Calculated properties

With DD-RSH-CAM, we obtain for interstitial Cu in FeSi-type RuSi (P2_13) a nearest-neighbour Cu–Si distance, charge state +1 of 2.08 Å and a nearest-neighbour Cu–Si distance, charge state 0 of 2.08 Å.
With r2SCAN, we obtain for Cu on C's site in 4H-SiC (P63mc) (on the 2a site with 4 Si neighbours at a mean 1.89 Å) (remark: this charge state isn't settled) a nearest-neighbour Cu–Si distance, charge state 0 of 2.11 Å, a Cu off-site displacement, q = 0 of 0.01 Å, a nearest-neighbour Cu–Si distance, charge state -1 of 2.06 Å and a Cu off-site displacement, q = -1 of 0.27 Å.
With DD-RSH-CAM, we obtain for substitutional Cu in diamond cubic Si a nearest-neighbour Cu–Si distance, charge state +1 of 2.32 Å, a Cu off-site displacement, q = +1 of 0.16 Å, a nearest-neighbour Cu–Si distance, charge state 0 of 2.30 Å, a Cu off-site displacement, q = 0 of 0.10 Å, a nearest-neighbour Cu–Si distance, charge state -1 of 2.26 Å and a Cu off-site displacement, q = -1 of 0.06 Å.